| Compound | Symmetry | Method | Result |
|---|---|---|---|
| monoclinic MnFe3P2 | Pm, monoclinic | r2SCAN | magnetic polarization J 1.39 T; spin polarization at the Fermi level -1 % |
| monoclinic Rb3UI2Cl6 | C2/m, monoclinic | r2SCAN+U | magnetic polarization J 0.024 T |
| rhombohedral Rb3Ce3InSe8 | R-3m, rhombohedral | r2SCAN+rVV10 | magnetic polarization J 0.047 T; spin polarization at the Fermi level 100 % |
| alpha-Pu2O3 | - | r2SCAN+U | magnetic polarization J 1.38 T |
| tetragonal VPt5Ge | P4/mmm, tetragonal | r2SCAN | magnetic polarization J 0.14 T; spin polarization at the Fermi level 51 % |
| cubic Cs4NaCr3Br12 | Im-3m, cubic | r2SCAN+U+rVV10 | magnetic polarization J 0.21 T; spin polarization at the Fermi level 100 % |
| tetragonal Hf2VFe5B2 | P4/mbm, tetragonal | r2SCAN | magnetic polarization J 0.030 T; spin polarization at the Fermi level -26 % |
| orthorhombic CeAm3As4 | Cmmm, orthorhombic | r2SCAN+rVV10 | magnetic polarization J 1.06 T; spin polarization at the Fermi level 100 % |
| LiTl2MnF6 | I4/mmm | r2SCAN+U | magnetic polarization J 0.33 T |
| orthorhombic Ti2Pd2Sn | Cmcm, orthorhombic | r2SCAN | magnetic polarization J 0.29 T; spin polarization at the Fermi level 23 % |
| orthorhombic La3Pt | Cmcm, orthorhombic | r2SCAN | magnetic polarization J 0.004 T; spin polarization at the Fermi level 2 % |
| K3MnPu2Se6 | C2/m | r2SCAN+rVV10 | magnetic polarization J 0.48 T; spin polarization at the Fermi level 100 % |